Computed values

* clean monoclinic HfO2(-111) surface, C atom (bonded to 3 H and Si; one of 3 alike) of intact adsorbed SiMe3(NMe2), at a coverage of 0.76/nm²: PBEsol ΔSCF on r2SCAN+rVV10 geometries (remark: not checked against measurements) ΔEB(C 1s) relative to C bound to one Si and 3 H in gaseous (CH3)3SiN(CH3)2 0.20 eV
* α-cristobalite SiO2(101) surface with 4.9 single silanol groups/nm², reaction Ga-O-H* + GaMe3 → Ga-O-GaMe2* + CH4 (next cycle's ligand exchange; following O-H* + GaMe3 → O-GaMe2* + CH4 and then O-GaMe2* + H2O → O-GaMe(OH)* + CH4 and then O-GaMe(OH)* + H2O → O-Ga(OH)2* + CH4; the grafted Ga is bonded to one O and one OH of the surface), A_cell = 1.63 nm²: r2SCAN+rVV10 (remark: the starting surface has a lower form) saddle-point distance R(H···C) of the bond formed in the reaction 1.45 Å, saddle-point distance R(Ga···O) of the bond formed in the reaction 2.06 Å, saddle-point distance R(O···H) of the bond broken in the reaction 1.21 Å, saddle-point distance R(Ga···C) of the bond broken in the reaction 2.19 Å, TS imaginary frequency (lower bound) 1185 cm-1
* Zr_i in amorphous Ni50Ta50, relaxed from the largest voids, site-averaged: RPBE on r2SCAN geometries (remark: the same calculation in r2SCAN missed its lab check; a learned potential made the glass; single hops understate the barrier to diffusion) energy barrier of the most facile single hop 1.54 eV
* elementary step acac* + H2O2* -> Hacac* + OOH* on the Cu(111) surface, Hacac: acetylacetone (enol), acac: acetylacetonate: harmonic transition-state theory on RPBE//rev-vdW-DF2 (remark: a lower minimum lies just before the saddle) log10 k_fwd (s⁻¹ per site, unit coverages) at 200 °C 10.9, log10 k_fwd (s⁻¹ per site, unit coverages) at 300 °C 10.7, log10 k_fwd (s⁻¹ per site, unit coverages) at 400 °C 10.7
* reconstructed OH-terminated amorphous InGaZnO4 surface with 3.4 HF/nm² added, recoil ejection of ZnF from the surface, ZnF (bridging ligands included) given a 8.927 eV kick normal to and out of the surface, 3 Zn-O and 1 F-Zn bonds to the surface, Zn lying 1.29 Å below the top atom, 1.16 nm² lateral cell, 0 K, one MD run, desorbing fragment = kicked atoms with retained ligands, minus any fragments that broke loose: r2SCAN molecular dynamics (remark: may be off, as the trajectory didn't conserve energy well; a learned potential made the glass) surface-normal kinetic energy of the escaping fragment at 11.8 fs 8.26 eV, surface-normal kinetic energy of the escaping fragment at 23.8 fs 7.32 eV, surface-normal kinetic energy of the escaping fragment at 35.8 fs 6.24 eV, surface-normal kinetic energy of the escaping fragment at 50.8 fs 4.71 eV, surface-normal kinetic energy of the escaping fragment at 67.3 fs 3.15 eV, surface-normal kinetic energy of the escaping fragment at 88.3 fs 1.71 eV
* amorphous WO3, reaction W-O + H2S → W-SH + H-O of one molecule with one W-O bond, at one 1.94 Å bond picked for a low transition state, with the attacked W bonded to 5 O, and the leaving O to 2 W at an angle of 105° to the bond, in the product: r2SCAN+rVV10 (remark: a learned potential made the glass; other bonds change too; its cells are open ones, with large voids; the attacked bond doesn't fully break) partial charge of the attacked tungsten from Bader analysis 2.88 e, atoms-in-molecules (AIM) net charge of the leaving oxygen -1.23 e, partial charge (Bader) on the molecule's S -0.34 e, transferred-H Bader charge 0.65 e
* isolated slab with 6 metal-atom layers built from bulk ferroelectric Pca21 ZrO2 in the (001) orientation, c-polar, 1×2 cell, 2 OH⁻ on the +P face and 2 H⁺ on the −P face, 1 La-for-Zr and 1 H interstitial per 53 Å² cell, dopants in the surface cation layer at the +P end: r2SCAN+rVV10 (remark: not checked against measurements) ΔE_sol (host + hexagonal La2O3 + H2O → doped host + monoclinic ZrO2) -1.780 eV per La
* hexagonal ZnO (No. 186), wurtzite phase, under uniaxial tensile stress in the [2-1-13] direction: r²SCAN strain energy at 20.6% tensile strain 162.7 meV per atom
* clean Al(111), surface Al atom (bonded to 3 Al, and to 3 F of the adsorbate; 1.2 Å above the adsorbate-free surface's top heavy atom) beside the adsorbed product of the step WF5* → WF4* + F* (earlier: WF6 dissociates at its bond to F), at a coverage of 0.91/nm²: RPBE ΔSCF on r2SCAN+rVV10 geometries (remark: its lab check passed, but had no case like this; not fully relaxed in its magnetic state; may be in another magnetic state; the product may have lower forms) Al 2p3/2 core-level binding energy (CLBE, Fermi-level reference, aligned to one measured peak) 74.58 eV, Al 2p3/2 binding energy shift relative to the substrate peak 1.94 eV
* zircon-type HfSiO4, Va_O–Ti_Hf complex, charge -2, spin 1, about Cs symmetry, nucleus: Si with 3 O at 1.69 to 1.70 Å, 2.85 Å from the atom with the most spin: DD-PBE0 on HSE06 geometries integrated spin magnetization in the atom's Voronoi volume 0.044 electrons
* a-InGaZnO (In:Ga:Zn = 5:1:6), Zn atom (bonded to 4 O; to 5 O without the defect; 2.35 Å from the defect) at an O vacancy (charge 0; the missing O was bonded to 2 In and 2 Zn; nearest metals In at 1.6 Å, In at 1.9 Å, Zn at 2.3 Å, Zn at 2.7 Å and Zn at 2.9 Å): r²SCAN (remark: such values missed their lab check; a learned potential made the glass) C_Q (e²qQ/h) of ⁶⁷Zn 21.4 MHz, electric-field-gradient (EFG) asymmetry η 0.73
* clean Rh(111), Cl atom (bonded to 3 Rh of the surface; one of 2 alike) of reacted WOCl4 (split into Cl2OW (on Rh) and 2 × Cl (on Rh)), at a coverage of 1.01/nm²: r2SCAN+rVV10 (remark: other products may be lower) shortest adsorbate–surface Cl–Rh distance 2.38 Å, maximum bond length r_max(Cl–Rh_surf) 2.47 Å, vertical distance above the highest heavy atom of the adsorbate-free surface 1.9 Å
* isolated slab with 6 metal-atom layers built from bulk ferroelectric Pca21 Hf0.5Zr0.5O2 in the (001) orientation, polar axis c, Hf and Zr in alternate planes, 1×2 cell, with 2 × (OH⁻ added on the positive face and H⁺ added on the negative face), doped with 1 Y for Hf and 1 interstitial H per 53 Å² cell, dopants in the outermost cation layer at the polarization's positive face: r2SCAN+rVV10 (remark: not checked against measurements; includes a lasting rearrangement of the host; sensitive to the arrangement of H; the k-mesh can miss a band edge) IE (positive polar face) 6.27 eV, IE of the P⁻ face 5.83 eV, χ (P⁺ surface) 2.12 eV, electron affinity (EA) on the face with negative polarisation charge 1.68 eV, calculated bandgap energy (counting any surface states) 4.15 eV
* clean TiN(100), O atom (in C4H10O3P; bonded to P, and to Ti of the surface; one of 2 alike) of reacted BuPO3H2 (split into C4H10O3P (on Ti) and H (on Ti)), at a coverage of 0.56/nm²: RPBE ΔSCF on r2SCAN+rVV10 geometries (remark: not checked against measurements; other products may be lower) core-level O 1s binding-energy shift (relative to O bonded to P in gaseous BuPO3H2, after adding the adsorbate-free surface's work function) -2.60 eV
* 3C-SiC (No. 216), vacancy-mediated Sb diffusion on the Si sublattice, path: the lowest for long-range travel, charge 0: r²SCAN (remark: a rival form or path lies close; it may have changed its form; not checked against measurements) activation energy for migration in the most favorable orientation, (001) biaxial strain of -2% 4.724 eV
* wurtzite AlN, Zr_Al–Ge_Al complex, charge +1, spin 1/2, about Cs symmetry, nucleus: Al with 4 N at 1.87 to 1.92 Å, 2.94 Å from the atom with the most spin, mean of 2 alike: r2SCAN on HSE06 geometries (remark: this charge is never the stable one) ²⁷Al CQ -4.39 MHz, integrated spin magnetization in the atom's Voronoi volume 0.012 electrons
* diamond cubic Si (No. 227), Te_Si–Ga_Si complex, charge 0, spin 1/2, about C3v symmetry, nucleus: Si with 3 Si at 2.33 to 2.34 Å and 1 Te at 2.62 Å, with the most spin, mean of 3 alike: r2SCAN on HSE06 geometries (remark: the cell is far too small for this state; sensitive to the k-mesh) integrated spin magnetization in the atom's Voronoi volume 0.079 electrons
* amorphous In-Zn oxide (In:Zn = 1:2), O atom (bonded to 1 In and 3 Zn; 2.95 Å from the defect) at interstitial H (charge +1; as a hydroxyl; nearest metals Zn at 2.5 Å, Zn at 2.5 Å, Zn at 2.7 Å, Zn at 2.7 Å and In at 2.8 Å): HSE06 on r2SCAN geometries (remark: such values missed their lab check; a learned potential made the glass; the sign means little, as η is near 1) ¹⁷O quadrupolar coupling constant C_Q 1.38 MHz
* BH3 on the (321) surface of molybdenum precovered with 7.2 chlorine atoms per nm², slab cell with a surface area of 1.11 nm²: rev-vdW-DF2 (remark: the layer rearranges into a higher form than its reference, and a lower one may exist) nearest surface Mo distance from adsorbate B 2.33 Å, nearest surface Mo distance from adsorbate H 1.90 Å, maximum B-H bond length within the adsorbate 1.42 Å
* rhombohedral LaAlO3 (No. 167), point defect Ca_La, most stable geometry for each charge state: HSE06 (remark: rough, as the host's stress is far from linear; not checked against measurements) V_rel (q = 0) -1.7 Å³
* Cl-for-OH exchanged GaN(10-10) at 4.1 per nm², with one OH on each top Ga and one H on each top N before the exchange, removal of one surface atom as GaCl3(g), 0.99 nm² slab cell: r2SCAN+rVV10 (remark: not checked against measurements; an upper bound) energy cost of removal at the easiest site found, with any ligands abstracted from the surface 6.44 eV
* Si replacing Hf near the interface of (100)-oriented orthorhombic Hf0.5Zr0.5O2 on amorphous SiO2, 6.3 Å from interface 1 on the orthorhombic Hf0.5Zr0.5O2 side, site coordinated by 7 O: HSE06 (remark: one site in one model) net magnetic moment (spin only) in charge state -1 1 μ_B, length of the shortest bond formed by the Si atom, with O, charge state -1 1.666 Å, IAO partial charge on Si (charge state -1) 1.26 e, largest atomic Hirshfeld spin population, on Si, charge state -1 0.55 μ_B
* t-ZrO2 (001) slab in vacuum (P42/nmc, 6 cation layers), hkl in the 3.6 × 3.6 × 5.2 Å cell setting, O → 2 F substitution at a coverage of 1 per 26 Å² on each surface: PBEsol on r2SCAN+rVV10 geometries (remark: not checked against measurements; the film left that phase as it relaxed, and what it became depends on the search) slab excess energy over the bulk crystal and isolated HF and H2O at 0 K, divided by the combined area of both faces -0.258 J m⁻², total energy referenced to the monoclinic (P21/c) bulk crystal and isolated HF and H2O at T = 0 K 9.3 meV per cation
* amorphous Ga-Zn oxide (Ga:Zn = 5:1), O atom (neighbours Ga at 1.77 Å (which has 4 O), Ga at 1.79 Å (4 O); 2.09 Å from the defect) at an O vacancy (charge +2; the missing O was bonded to 3 Ga; nearest metals Ga at 1.6 Å, Ga at 2.2 Å, Ga at 2.6 Å, Ga at 3.3 Å and Ga at 3.4 Å): LAK ΔSCF on r2SCAN geometries (remark: not checked against measurements; a learned potential made the glass; includes a lasting rearrangement of the glass; without the cell's charged background, about 0.2 eV higher per unit of positive charge) O 1s core-level binding energy shift relative to the O average in the defect-free film -0.12 eV